Crystal & Space group & Theory & Calculated energy band gap [eV] \\
\hline
F2 O4 W1 Zr1 & Pmmm, #47 & PBE & 0.00 \\